compound; symmetry; case; functional; remark; result
monoclinic HfO2; -; Sn-H pair (Sn_Hf–H_i), net spin 1 μB at charge 0 and 0 μB at charge -1, in a metastable form at charge 0; r2SCAN + one-dimensional multiphonon theory with HSE06 coupling; "one charge is never the lowest (negative U); it has rearranged away from the named sites; such values missed their lab check badly, and real capture can be far faster"; σn (direct multiphonon, 300 K, q = 0) 2e-16 cm²
anatase (TiO2); -; substitutional N impurity at the O site, net spin 2 μB at charge +3 and 1 μB at charge +2, in a metastable form at charge +3; HISS + one-dimensional multiphonon theory with HSE06 coupling; "one charge is never the lowest (negative U); a lower electronic state was found; one vibration describes it poorly; other routes probably dominate; depends on where the coupling is taken; such values missed their lab check badly, and real capture can be far faster"; σn (direct multiphonon, 300 K, q = +3) 6.1e-18 cm²
monoclinic ZrO2; -; O interstitial, net spin 0 μB at charge +2 and 1 μB at charge +1; DD-r2SCAN + one-dimensional multiphonon theory with HSE06 coupling; "a lower electronic state was found; one charge is never the lowest (negative U); the carrier changes its orbital on the way; the host also self-traps holes; such values missed their lab check badly, and real capture can be far faster"; hole trapping cross-section at room temperature, direct multiphonon mechanism, trap charge +1 before capture 6.8e-18 cm²
4H-SiC; P6_3mc, #186; substitutional vanadium impurity at the Si site adjacent to a vacant Si site, on the hexagonal site of Si and the quasi-cubic site of Si, net spin 2 μB at charge -1 and 1 μB at charge -2; HSE06 + one-dimensional multiphonon theory; "the spin is unsure; from an extrapolated curve; such values missed their lab check badly, and real capture can be far faster"; "σn (direct multiphonon, 300 K, q = -1) 4.7e-19 cm²; σn (direct multiphonon, 150 K, q = -1) 9e-20 cm²; σn (direct multiphonon, 450 K, q = -1) 1.3e-18 cm²; electron capture coefficient Cn at room temperature by direct multiphonon capture, initial charge state -1 9.3e-12 cm³/s; local Arrhenius activation energy of the electron-capture cross-section σn at about 300 K, trap charge -1 before capture 0.06 eV"
rutile SnO2; P42/mnm; Os on Sn's site, net spin 0 μB at charge +2 and 1 μB at charge +1, in a metastable form at charge +1; HSE06 + one-dimensional multiphonon theory; "a lower electronic state was found; other routes probably dominate; such values missed their lab check badly, and real capture can be far faster"; "hole trapping cross-section at room temperature, direct multiphonon mechanism, trap charge +1 before capture 6.5e-24 cm²; hole trapping cross-section at 450 K, direct multiphonon mechanism, trap charge +1 before capture 2.2e-23 cm²; Cp (300 K, direct multiphonon capture, defect charge q = +1 before capture) 6.5e-17 cm³/s; Ea(σp) near 300 K, q = +1 before capture 0.08 eV"
GaN; -; Al-vacancy pair (Al_Ga–Va_N), net spin 1 μB at charge +2 and 0 μB at charge +1; DD-r2SCAN + one-dimensional multiphonon theory with HSE06 coupling; "one charge is never the lowest (negative U); the pair isn't bound at some charges; such values missed their lab check badly, and real capture can be far faster"; hole trapping cross-section at room temperature, direct multiphonon mechanism, trap charge +1 before capture 4e-19 cm²
sinoite (Si2N2O); -; substitutional Sb impurity at the Si site, net spin 1 μB at charge -2 and 0 μB at charge -3, in a metastable form at charge -2; r2SCAN + one-dimensional multiphonon theory with HSE06 coupling; "one charge is never the lowest (negative U); the same atoms are lower as another defect; the repulsion is overstated; such values missed their lab check badly, and real capture can be far faster"; σn (direct multiphonon, 300 K, q = -2) 6.2e-21 cm²
monoclinic Ga2O3; -; Be-vacancy pair (Be_Ga–Va_O), on the Ga site with 6 O neighbours at a mean 2.00 Å and the O site with 3 Ga neighbours at a mean 1.87 Å, net spin 1 μB at charge 0 and 0 μB at charge -1, in a metastable form at charge 0; DD-r2SCAN + one-dimensional multiphonon theory with HSE06 coupling; "one charge is never the lowest (negative U); the host also self-traps holes; other routes probably dominate; such values missed their lab check badly, and real capture can be far faster"; hole trapping cross-section at room temperature, direct multiphonon mechanism, trap charge -1 before capture 3.8e-21 cm²
ordered Hf0.5Zr0.5O2; Pc, #7; substitutional N impurity at the O site, on the O site with 2 Hf + 1 Zr neighbours at a mean 2.11 Å, net spin 1 μB at charge +2 and 0 μB at charge +1, in a metastable form at charge +2; r2SCAN + one-dimensional multiphonon theory with HSE06 coupling; "the host also self-traps holes; other routes probably dominate; such values missed their lab check badly, and real capture can be far faster"; hole trapping cross-section at room temperature, direct multiphonon mechanism, trap charge +1 before capture 1.1e-18 cm²